DFT results

| formula | functional | remark | result |
|---|---|---|---|
| Cd0.25Mg0.75Se0.6875Te0.3125/Hg0.25Mg0.75Se on Hg0.25Mg0.75Se(001) | HSE06 + SOC | - | electron barrier from the first layer into the second -0.554 eV; hole barrier from the first layer into the second 0.456 eV; calculated first layer's gap 2.21 eV; calculated second layer's gap 2.11 eV |
| film of Nb₃Ge(111) [Pm3̄n] on Xe(111) [Fm3̄m] | r2SCAN+rVV10 | this method failed a lab check: work of separation | work of separation 0.358 J/m² |
| I41/amd YSi2(001) on Fm-3m CaF2(111) | r2SCAN+rVV10 | - | shortest distance across 2.27 Å; interface dipole 1.10 eV |
| film of MoS₂(0001) [R3m] on InP(111)B [F4̄3m] | r2SCAN+rVV10 | - | work of separation 0.260 J/m²; shortest distance across 3.44 Å; interface dipole -0.0525 eV |
| Cu₃TaTe₄(110) [P4̄3m]/CuGaS₂(101) [I4̄2d] interface | r2SCAN+rVV10 with HSE06 band edges | - | valence offset (film less substrate) 0.223 eV; conduction offset (film less substrate) -0.328 eV |
| BaSe₃(100) [P4̄2₁m] covered by TiN(100) [Fm3̄m] | r2SCAN+rVV10 with HSE06 band edges | this method failed a lab check: a barrier's change between two metals on one substrate | electron barrier 0.147 eV; hole barrier 1.71 eV |
| film of TaRu(101) [P4/mmm] on Sc₂O₂S(0001) [P6₃/mmc] | r2SCAN+rVV10 | this method failed a lab check: work of separation | work of separation 2.04 J/m² |
| HfNCl/Bi₂Te₃ bilayer | HSE06 with r2SCAN's spin-orbit shift | - | calculated upper sheet's gap 3.37 eV |